Computed values

According to revPBE, rhombohedral ordered In0.5Ga1.5O3 (R3) (remark: doubtful: it includes the strain energy of another functional's geometry) has an energy of mixing from Ga2O3 and In2O3 in the R-3c structure of 21.89 meV/atom.